Calculated properties

tetragonal Si₃C (space group P4̄m2, tetragonal) / r²SCAN+rVV10 / magnetic moment per atom: 0.0 μ_B/atom